Calculations on EuAg<sub>8</sub>Hg<sub>15</sub>B<sub>8</sub>Se<sub>32</sub> (#81) with r2SCAN+rVV10 yield a net magnetic moment of 0.0 μB per atom.

With r²SCAN, we obtain for InTa<sub>2</sub>S<sub>4</sub> (#25) a net magnetic moment of 0.0 μB per atom.